monoclinic BiSbSSeTe (Pm, #6)
functional: r2SCAN+D3(BJ)
hole conductivity effective mass (directional harmonic mean): 0.261 m_e
enthalpy of mixing ΔH_mix from the Pm end members Sb₂SSeTe and Bi₂SSeTe: -2.608 meV atom⁻¹